Task: estimate the HSEsol result for Pt(Rh) in tetragonal RhNi3Al4 in P4/mmm (1 in every 4 substituted).
Answer: density of states within about 0.4 eV of the Fermi level 0.293 states/eV per atom

Task: estimate the HSE06 result for Sr(Ti) (12-fold site) in tetragonal Ti5Se4 in I4/m (1 in every 15 substituted).
Answer: density of states within about 0.4 eV of the Fermi level 0.535 states/eV per atom